monoclinic YSc4In3N8 (C2/m), V_N⁰ defect (next to 1 In and 5 Sc), cell size N_atoms = 32 | DFT-LDA | theoretical largest gap near EF: 0.635 eV | theoretical HOMO-LUMO energy gap ΔEHL: 0.000 eV
Ca2PbBr6, Cl_Br defect (next to 1 Ca and 2 Pb) in a sheet, 1-in-18 replacement | HSE06 hybrid DFT | theoretical largest gap near EF: 4.532 eV | theoretical HOMO-LUMO energy gap ΔEHL: 4.532 eV
cubic Ra2LaOsO6 (Fm-3m) | HSE06 hybrid DFT (remark: not the ground state) | theoretical largest gap near EF: 1.853 eV | theoretical HOMO-LUMO energy gap ΔEHL: 1.853 eV | largest atomic spin magnetic moment: 1.703 μB
triclinic In2Ta2CO7 (P1), dopants far apart | LC-ωPBE (remark: doubtful) | theoretical largest gap near EF: 6.234 eV
K2NiF4-type Ba2ZrO4, Au_Zr defect, 1-in-5 replacement | HSE06 hybrid DFT (remark: doubtful) | theoretical largest gap near EF: 1.990 eV
triclinic ScSbSe2Te (P1), V_Sc⁰ defect (next to 3 Se and 3 Te), cell size N_atoms = 30 | HSE06+D3(BJ) | theoretical largest gap near EF: 0.673 eV | theoretical HOMO-LUMO energy gap ΔEHL: 0.000 eV
Cs3GeF7 (P4/mbm), neutral Cs vacancy (6-fold site), 44-atom cell | r2SCAN+D3(BJ) | theoretical largest gap near EF: 6.419 eV | theoretical HOMO-LUMO energy gap ΔEHL: 0.000 eV
monoclinic potassium dithiomolybdate (K2MoO2S2) (C2/c), Mo_i⁰ defect, cell size N_atoms = 28 | HSE06 hybrid DFT | theoretical largest gap near EF: 1.609 eV | theoretical HOMO-LUMO energy gap ΔEHL: 1.609 eV | total spin magnetic moment of the cell: 2 μB